First-principles data

crystal & space group & case & method & remark & result \\
\hline
MnGa2 & P4/mmm, #123 & - & r²SCAN+rVV10 & - & largest site-resolved magnetic moment 2.47 μ_B; magnetization 0.00 T; magnitude of the spin polarization at the Fermi level 0.00 %; lowest energy among non-FM spin configurations, referenced to FM -29 meV per magnetic atom \\
ZrTe4 & P21/m, #11 & (101) slab & r²SCAN+rVV10 & - & surface energy γ 0.17 J/m2 \\
HoPtIn & P-62m, #189 & - & r²SCAN & 4f moments left out & magnetization M 0.00 Bohr magnetons per atom \\
Ba2CuScO4 & P4/mmm, #123 & gap: HSE06, wavelength: 589, thickness: 500 & r²SCAN with independent particles and HSE06's gap, at 589 nm & - & refractive index at 589 nm (for photon energies below the direct gap) 2.096; double refraction at 589 nm (if that is longer than the direct-gap wavelength) 0.016 \\